Simulation summary

| formula | case | functional | remark | cobalt 2p3/2 core-electron binding energy shift (ΔCEBE) from the same level in the substrate [eV] | ΔBE_initial(Co 2p3/2) vs. substrate peak [eV] | Co 2p3/2 final-state shift vs. the substrate line [eV] |
|---|---|---|---|---|---|---|
| pristine cobalt (0001) substrate | surface Co atom (bonded to 9 Co, and to Cl and Si of the adsorbate; 0.1 Å above the adsorbate-free surface's top heavy atom; one of 2 alike) beside the adsorbed product of the step SiCl4 → SiCl3* + Cl*, surface coverage 1.19 nm⁻² | r2SCAN ΔSCF on r2SCAN+rVV10 geometries | its lab check passed, but had no case like this; the product may have lower forms; about the mean of a spin-split line | -0.14 | -0.18 | 0.04 |